Calculated properties

| crystal | case | method | remark | result |
|---|---|---|---|---|
| MoSe2 monolayer on a polar single-layer CuBiP2Se6 substrate | (2×2)/(1×1) heterostructure, polar layer lattice-matched by strain, upon switching its polarization from away from to toward MoSe2 | r2SCAN+rVV10 | not checked against measurements | energy difference per unit area (final minus initial) -1.05 meV/Å²; change in the electrostatic potential step ΔV (vacuum above minus vacuum below) 0.580 V; Δ[E_CBM(MoSe2) − E_CBM(polar layer)] -0.342 eV; mean electrostatic potential shift Δφ at the atoms of MoSe2 minus that at the atoms of the polar layer 0.300 V |
| monolayer InSe on a polar monolayer of α-In2Se3-type Ga2Te3 | 1×1 on 1×1 cells, the polar layer strained to fit, as the polar layer's dipole switches from away from InSe to toward it | r2SCAN+rVV10 | not checked against measurements; rough, as the gap is nearly or fully closed | energy difference per unit area (final minus initial) 0.79 meV/Å²; change in the electrostatic potential step ΔV (vacuum above minus vacuum below) 1.764 V; mean electrostatic potential shift Δφ at the atoms of InSe minus that at the atoms of the polar layer 0.853 V |